At the r2SCAN+U and HSE06 level, magnesium molybdenum oxide (Mg2MoO4) [P4122] shows a static dielectric constant of 10.1.
According to r2SCAN+rVV10 and HSE06, intermetallic KMnBi [P4/nmm] has a static dielectric constant of 11.1.
At the r2SCAN level, praseodymium(III) oxide [Ia-3] shows a static dielectric constant of 14.6. Measurements on Pr2O3 (phase not stated) find a static permittivity of 30 (approximate value, crystalline).
At the r2SCAN+U and HSE06 level, LiFeGe2O6 [C2/c] shows a static dielectric constant of 10.5.
According to r2SCAN+rVV10 and HSE06, iron(II) thiocyanate [C2/m] has a static dielectric constant of 6.4.
At the r2SCAN level, Na2Li(NH2)3 [P42/m] shows a static dielectric constant of 15.6.
According to r2SCAN and r2SCAN+rVV10, ordered Mg0.5Cd0.5Se [P3m1] has a static dielectric constant of 8.0.
According to r2SCAN, bismuth magnesium oxide (Bi2Mg4O9) [P-3c1] has a static dielectric constant of 11.1.
According to r2SCAN, LaP3O9 [C2221] has a static dielectric constant of 7.2.
At the r2SCAN and r2SCAN+rVV10 level, wurtzite-stannite Ag2HgSnS4 shows a static dielectric constant of 13.9.
According to r2SCAN+U and HSE06, VS3O9 [Cc] has a static dielectric constant of 12.8.
According to r2SCAN and r2SCAN+rVV10, rubidium palladium telluride (Rb2PdTe2) [Immm] has a static dielectric constant of 9.4.
According to r2SCAN, monoclinic GaAlO3 [C2/m] has a static dielectric constant of 9.6.
At the r2SCAN level, MgGa2S4 [C2/c] shows a static dielectric constant of 9.3.
According to r2SCAN and r2SCAN+rVV10, chalcopyrite lithium gallium telluride [I-42d] has a static dielectric constant of 9.0.
At the r2SCAN level, hexagonal barium aluminate [P63] shows a static dielectric constant of 10.8.
At the r2SCAN and r2SCAN+rVV10 level, gold aluminum telluride (AuAlTe2) [Ibam] shows a static dielectric constant of 9.7.
At the r2SCAN level, Y2As4O9 [P-1] shows a static dielectric constant of 11.8.
According to r2SCAN+U and HSE06, InTiF6 [P-1] has a static dielectric constant of 6.3.
At the r2SCAN+U and HSE06 level, MgFeGa4O8 [Cm] shows a static dielectric constant of 10.6.
At the r2SCAN+U and HSE06 level, ScTi2O5 [Cc] shows a static dielectric constant of 22.3.
At the r2SCAN level, Al8SiO14 [Pmc21] shows a static dielectric constant of 6.3.
At the r2SCAN level, BaSn(BO3)2 [R-3] shows a static dielectric constant of 10.1. In experiments on it, the static permittivity is 8.5 (low-temperature cofired ceramic).
According to r2SCAN, Nd3Si2S8Br [C2/c] has a static dielectric constant of 13.8.